When ordered Ga0.5Al0.5P in Cm, no. 8 (ordered Cm structure with 50% unlike-atom pairs) is calculated with LAK (remark: doubtful: it includes the strain energy of another functional's geometry), the energy relative to the Cm ordering with 44% unlike pairs is 0.153 meV per atom.